Calculated properties

When trigonal BaAgAlF6 (space group P312) (at 3 GPa) is calculated with hybrid DFT (HSE06), the computed bandgap is 5.11 eV.
When hexagonal Zr3IrCoNiAl3 (space group P-6) ((0001) in-plane biaxial strain of +1.2%) is calculated with DFT (r2SCAN), the D(E) averaged from about 0.2 eV below to about 0.2 eV above EF is 0.473 states/eV per atom and the ⟨σ∥⟩ (tension positive) is 1.703 GPa.
We ran DFT (PBEsol) on tetragonal Nb3Co2Cu (space group P4/mmm) and found that its lowest Γ-point phonon frequency excluding acoustic modes (imaginary reported as negative) is 91.74 1/cm.
When tetragonal CoPtPd2 (space group I-4m2) is calculated with hybrid DFT (HSE06), the computed bandgap is 0.00 eV.
When hexagonal CaGaAsO (space group P63mc) (+1.5% shear deformation between [0001] and [1-100]) is calculated with hybrid DFT (HSE06), the computed Eg^dir is 2.486 eV, the hole effective mass (harmonic mean over directions) is 0.229 m0, the energy relative to the unstrained structure is 0.408 meV atom⁻¹ and the tangential stress is 0.455 GPa.
We ran DFT (PBEsol) on BaSr2Ti3O9 (space group P4/mmm) (+3% biaxial strain in the (100) plane) and found that its V/N is 12.6 Å3/atom.
We ran SevenNet-l3i5 (machine-learned potential) on trigonal Ce2O3 (dicerium trioxide) (space group P-3m1) ((11-20) in-plane biaxial strain of -1.5%) and found that its energy relative to the unstrained structure is 3.398 meV atom⁻¹ and its ⟨σ∥⟩ (tension positive) is -2.364 GPa.
When cubic TiRhCoCd (space group F-43m) is calculated with DFT (LDA), the computed bandgap is 0.00 eV.
We ran CHGNet 0.3.0 (machine-learned potential) on monoclinic Mg2Ni10As3P (space group C2) ((010) in-plane biaxial strain of +1.5%) and found that its V/N is 13.2 Å3/atom.
We ran r²SCAN+rVV10 on triclinic C4H5N3O2 (space group P1) (ε_[100] = +3%, uniaxial) and found that its hole effective mass (harmonic mean over directions) is 1.348 m0.
We ran rev-vdW-DF2 on monoclinic Bi3GaS3Te3 (space group Pm) ((001) in-plane biaxial strain of +2.4%) and found that its median optical transition energy is 2.422 eV, its energy relative to the unstrained structure is 6.110 meV atom⁻¹ and its ⟨σ∥⟩ (tension positive) is 1.379 GPa.
We ran DFT (PBEsol) on InAlPAs (space group Pmm2) (+3% uniaxial strain along [001], other dimensions held) and found that its energy relative to the unstrained structure is 6.467 meV atom⁻¹ and its uniaxial stress σ (positive in tension) is 2.882 GPa.